D019 WIr3 (P63/mmc), (0001) surface, 4.4 Å film
functional: BLYP
work function: 4.9 eV

Au8ZnAl2 (P-1), (001) surface, 6.6 Å film
functional: SOGGA
work function: 4.8 eV